| Crystal | Symmetry | Theory | Remark | E_f [eV/atom] | experiment |
|---|---|---|---|---|---|
| hexagonal hafnium diboride | - | DFT (r2SCAN) | doubtful: it includes the strain energy of another functional's geometry | -1.08 | formation enthalpy = -80 kcal/mol, or -1.16 eV/atom (298 K) |
| KSnP | P63/mmc | DFT (PBEsol) | - | -0.09 | - |